Calculated properties

one Ne atom on free-standing graphene with a divacancy whose 4 rim atoms each carry one H, at the transition state for permeation; r²SCAN+rVV10; opening enlargement, mean lateral displacement of the nearest H atoms away from the guest 0.23 Å; largest shift in position of a sheet atom 0.60 Å; distortion energy of the sheet 1.51 eV; total m_spin 0.00 Bohr magnetons
initially bare Ag(100), after adsorbing 12.0 O per nm², reaction 1/2 O2(g) → O(surface), 1.33 nm² cell; RPBE//r²SCAN+rVV10 (remark: r2SCAN+rVV10 missed its lab check; a rebuilt layer, which a real surface needn't reach); average ΔE of reaction over the coverage range from zero to the present coverage -0.05 eV; mean energy of reaction for raising the coverage from 9.0 per nm² to this value 0.34 eV